First-principles data

When monoclinic WMo3N4 in P2/m, monoclinic (biaxially strained by +2.4% in the (010) plane) is calculated with r2SCAN, the average volume per atom is 10.3 Å³/atom.